Computed values

1. tetragonal La3ScSn12 (space group P4/mmm), neutral vacant tin site (site 5 of 5), 32-atom cell: r²SCAN mean outward relaxation of the nearest neighbours around the defect -0.044 angstrom, largest displacement of a host atom 0.233 angstrom
2. orthorhombic MnGaAl (space group Amm2), tin incorporated on the aluminum sublattice (site 1 of 2), 1 in 12: r²SCAN DOS within ~0.4 eV of E_F 0.422 states/eV per atom, spin polarization near the Fermi level -14.84 %, total spin moment m_s of the cell 23.86 Bohr magnetons, maximum site-projected spin moment 2.491 Bohr magnetons
3. tetragonal Hf2Ga2Al (space group P4/mbm), scandium incorporated on the hafnium sublattice, 1 in 16: PET-OMAD-S (machine-learned potential) substitution energy E_sub -0.40 eV
4. tetragonal Rh5NiAl4 (space group P4/mmm): MACE-MPA-0 (machine-learned potential) C44 118.3 GPa, Poisson's ratio (Voigt–Reuss–Hill average) 0.296, aggregate compressional wave velocity V_P 6.193 km/s, S-wave velocity of the polycrystalline material 3.331 km/s, elastic-constant Debye temperature T_D 466.2 K